First-principles data

* MgZnO2 (P3m1): PBE modulus of rigidity (Hill average) 42.34 GPa, Hill-averaged Young's modulus 113.7 GPa
* Ga2SeS (P-3m1): PET-MAD-S 1.6+D3(BJ) (machine-learned potential) modulus of rigidity (Hill average) 21.68 GPa, Hill-averaged Young's modulus 54.40 GPa, single-crystal elastic constant C11 109.9 GPa, single-crystal elastic constant C12 31.36 GPa, single-crystal elastic constant C13 10.74 GPa, single-crystal elastic constant C33 45.49 GPa
* Ga2AlN3 (I-4m2): MACE-MPA-0 (machine-learned potential) modulus of rigidity (Hill average) 100.6 GPa, Hill-averaged Young's modulus 249.8 GPa, single-crystal elastic constant C11 328.9 GPa, single-crystal elastic constant C12 27.14 GPa, single-crystal elastic constant C13 125.8 GPa, single-crystal elastic constant C33 234.1 GPa
* tetragonal YAlN2 (yttrium aluminum nitride) (P4/mmm), at the lattice parameters of YScN2: SevenNet-0 (machine-learned potential) modulus of rigidity (Hill average) 90.16 GPa, Hill-averaged Young's modulus 227.1 GPa, single-crystal elastic constant C11 279.7 GPa, single-crystal elastic constant C12 46.22 GPa, single-crystal elastic constant C13 127.8 GPa, single-crystal elastic constant C33 264.4 GPa
* germanium-III: r2SCAN modulus of rigidity (Hill average) 55.04 GPa, Hill-averaged Young's modulus 128.4 GPa, ν_H 0.167, empirically predicted hardness H_V 8.311 GPa, speed of sound (longitudinal, polycrystalline) 4.891 km/s [experimental value: Ge (Fd-3m): shear modulus 53 GPa, Young's modulus 128 GPa, Poisson's ratio 0.27 (298 K), microindentation hardness 7.644 GPa, longitudinal speed of sound 5.18 km/s (293 K)]
* rhombohedral Y-Ag-Al compound Y2Ag5Al (R-3m): PET-OMat-S (machine-learned potential) modulus of rigidity (Hill average) 7.35 GPa, Hill-averaged Young's modulus 21.35 GPa, single-crystal elastic constant C11 93.31 GPa, single-crystal elastic constant C12 67.60 GPa, single-crystal elastic constant C13 64.47 GPa, single-crystal elastic constant C33 103.8 GPa
* 1T-HfSe2 (P-3m1): PET-OMAD-S+D3(BJ) (machine-learned potential) modulus of rigidity (Hill average) 32.70 GPa, Hill-averaged Young's modulus 78.38 GPa, single-crystal elastic constant C11 109.7 GPa, single-crystal elastic constant C12 22.42 GPa, single-crystal elastic constant C13 16.09 GPa, single-crystal elastic constant C33 71.19 GPa
* B1 cadmium(II) oxide: MACE-MPA-0 (machine-learned potential) modulus of rigidity (Hill average) 42.15 GPa, Hill-averaged Young's modulus 113.5 GPa, single-crystal elastic constant C11 179.1 GPa, single-crystal elastic constant C12 94.87 GPa, single-crystal elastic constant C44 42.17 GPa, ν_H 0.346
* trigonal TaMoN2 (tantalum molybdenum nitride) (P-3m1): SevenNet-l3i5 (machine-learned potential) modulus of rigidity (Hill average) 78.75 GPa, Hill-averaged Young's modulus 212.7 GPa, single-crystal elastic constant C11 379.1 GPa, single-crystal elastic constant C12 230.1 GPa, single-crystal elastic constant C13 111.2 GPa, single-crystal elastic constant C33 469.2 GPa
* tetragonal Ba2TiNbO6 (barium titanium niobium oxide) (P4/mmm): MACE-MPA-0 (machine-learned potential) modulus of rigidity (Hill average) 87.57 GPa, Hill-averaged Young's modulus 221.8 GPa, single-crystal elastic constant C11 285.7 GPa, single-crystal elastic constant C12 96.85 GPa, single-crystal elastic constant C13 98.73 GPa, single-crystal elastic constant C33 263.4 GPa
* hexagonal indium(II) telluride (P-6m2): PBE+D3(BJ) modulus of rigidity (Hill average) 13.36 GPa, Hill-averaged Young's modulus 33.67 GPa, single-crystal elastic constant C11 49.56 GPa, single-crystal elastic constant C12 17.19 GPa, single-crystal elastic constant C13 12.60 GPa
* cubic nickel disilicide (Fm-3m): SevenNet-l3i5 (machine-learned potential) modulus of rigidity (Hill average) 17.16 GPa, Hill-averaged Young's modulus 49.65 GPa, single-crystal elastic constant C11 169.8 GPa, single-crystal elastic constant C12 147.6 GPa, single-crystal elastic constant C44 22.97 GPa